Computed values

CuAgZnSnS4 (I-4)
functional: DFT-LDA
remark: doubtful: it includes the strain energy of another functional's geometry
energy of mixing from Cu2ZnSnS4 and Ag2ZnSnS4 in the I-4 structure: 7.287 meV/atom